Within PET-OMat-S (machine-learned potential), Sr3Au2Sn (space group P4/mmm) (remark: without LO-TO splitting) is found to have a highest zone-center phonon frequency of 128 cm⁻¹.